Within r2SCAN, Ag5Ti in No. 189 (using the ScAg5 cell parameters) is found to have a c-axis resistivity scaling figure of merit (ρ_0λ) of 11.56 10⁻¹⁶ Ω m².
La2OY2 in No. 123 (using the Y2Sc2O cell parameters) was studied in r2SCAN, where its c-axis resistivity scaling figure of merit (ρ_0λ) equals 11.96 10⁻¹⁶ Ω m².